Within PET-OMat-S (machine-learned potential), ordered Hf2WSi0.5Ge0.5O8 [P-4m2] is found to have a mean atomic volume of 12.4 Å^3/atom.

Zr3PbO4F6 [Fm-3m] (at 16 GPa) was studied in r2SCAN, where its lowest optical phonon frequency at Γ (imaginary shown as negative) equals 75.38 cm⁻¹.

Within PW91, TiWO4 [I-4m2] (+2% biaxial strain in the (001) plane) is found to have a density of states N(E) averaged over approximately E_F ± 0.2 eV of 0.411 states/eV per atom.

Within BLYP, Ni2IrRuSi8 [P4/mmm] (remark: doubtful: it includes the strain energy of another functional's geometry) is found to have an E_f of -0.19 eV per atom.

Gd3LiGeS7 [P6_3] was studied in PBE+U, where its net spin moment equals 1.75 Bohr magnetons per atom.

ordered Ba0.5Sr0.5ZrS3 [P-6m2] (at 2 GPa) was studied in PET-MAD-S 1.6 (machine-learned potential), where its mean atomic volume equals 24.1 Å^3/atom.

ZrSiS4 [Cmmm] was studied in PBE, where its density of states N(E) averaged over approximately E_F ± 0.2 eV equals 0.132 states/eV per atom.

Within LDA, ordered SnMoS3.5Se0.5 [P3m1] (+1% uniaxial strain along [11-20]) is found to have a calculated electronic band gap of 0.00 eV.

Within PBE, wurtzite SiGe [P63mc] (-4.5% uniaxial strain along [11-20], other dimensions held) is found to have an energy relative to the unstrained structure of 24.10 meV/atom and a longitudinal stress in uniaxial tension (+) or compression (−) of -8.048 GPa.

Within PBE, MnPtCo2 [Pmmm] (remark: not the ground state) is found to have a net spin moment of 0.86 Bohr magnetons per atom.

Within PBE+D3(BJ), ordered Mg0.5Cd0.5S0.5Se0.5 [Pmm2] is found to have a calculated electronic band gap of 1.69 eV.

Within AM05, indium nitride [P-6m2] is found to have an E_f of 0.43 eV per atom. In experiments on InN (P63mc), the formation enthalpy is -4.8 kcal/mol, or -0.104 eV/atom (298 K).

HfY2GeO7 [Cm] (+0.8% uniaxial strain along [010]) was studied in PBEsol, where its energy relative to the unstrained structure equals 0.125 meV/atom and its longitudinal stress in uniaxial tension (+) or compression (−) equals 0.461 GPa.

Pt2NI [P-4m2] was studied in r2SCAN, where its E_f equals 0.61 eV per atom.

Within PET-OMat-S (machine-learned potential), BaFCl [P4/nmm] (on the lattice of PbFCl) (remark: without LO-TO splitting) is found to have a highest phonon wavenumber at q = 0 (without LO–TO splitting) of 321 cm⁻¹.

AgNa4KSb2 [R-3m] was studied in PBEsol, where its E_f equals -0.37 eV per atom.

Within r2SCAN, marcasite-type ruthenium diarsenide [Pnnm] (-1.5% uniaxial strain along [010]) is found to have a lowest optical phonon frequency at Γ (imaginary shown as negative) of 134.4 cm⁻¹.

Within MACE-MPA-0 (machine-learned potential), AlTi3Co4 [Im-3m] is found to have an E_f of -0.47 eV per atom.

FeTiTe4 [P2/m] was studied in rVV10, where its E_f equals -0.29 eV per atom.

Within r2SCAN, Bi2Sn4Cu5Au [Cm] (-1.5% biaxial strain in the (001) plane) is found to have a density of states N(E) averaged over approximately E_F ± 0.4 eV of 0.361 states/eV per atom and an average in-plane stress (tensile positive) of -2.390 GPa.

Within MACE-MPA-0 (machine-learned potential), LiMgGa2 [P2/m] is found to have a lowest optical phonon frequency at Γ (imaginary shown as negative) of 48.41 cm⁻¹.

Within PBE, GeSi5C5Sn [R3] (-2% biaxial strain in the (0001) plane) is found to have a CBM effective mass of 0.39 m0.

Within r2SCAN, WP [I41md] is found to have a density of states N(E) averaged over approximately E_F ± 0.2 eV of 0.495 states/eV per atom and a ⟨v_F⟩ of 5.056 10⁵ m/s.

GeSi5 [P3m1] was studied in PET-OMat-S (machine-learned potential), where its Hill shear modulus equals 58.28 GPa, its VRH-averaged elastic modulus E equals 141.6 GPa, its elastic modulus C11 equals 168.2 GPa, its elastic modulus C12 equals 44.82 GPa, its elastic modulus C13 equals 35.26 GPa and its elastic modulus C33 equals 176.2 GPa.

ZnScZr2 [Pmm2] (at 6 GPa) was studied in RPBE, where its density of states N(E) averaged over approximately E_F ± 0.2 eV equals 0.981 states/eV per atom.

Co5Ir3 [Fmm2] (-1.2% biaxial strain in the (100) plane) was studied in SevenNet-0 (machine-learned potential), where its mean atomic volume equals 12.1 Å^3/atom.

Within PBEsol, Sn2In2Cu [C2/c] (-0.5% biaxial strain in the (100) plane) is found to have a density of states N(E) averaged over approximately E_F ± 0.2 eV of 0.393 states/eV per atom and an average in-plane stress (tensile positive) of -0.558 GPa.

Within WC, Nb2YLaO8 [C2] (remark: doubtful: it includes the strain energy of another functional's geometry) is found to have an E_f of -3.20 eV per atom.

V4TaN5 [R-3m] (at 8 GPa) was studied in rSCAN, where its density of states N(E) averaged over approximately E_F ± 0.2 eV equals 0.725 states/eV per atom.

rocksalt titanium nitride [Fm-3m] was studied in PBE+SOC, where its density of states N(E) averaged over approximately E_F ± 0.2 eV equals 0.408 states/eV per atom and its ⟨v_F⟩ equals 7.207 10⁵ m/s.

NbSiC2 [Pm] (+3.6% biaxial strain in the (001) plane) was studied in PBEsol, where its mean atomic volume equals 12.2 Å^3/atom.

Within PET-OMat-S+D3(BJ) (machine-learned potential), ReCsN2F2 [C2/c] is found to have a mean atomic volume of 19.3 Å^3/atom.